DFT results

| crystal | symmetry | functional | calculated band gap [eV] |
|---|---|---|---|
| AgScSe2 | R-3m, No. 166 | hybrid DFT (HSE06) | 1.9 |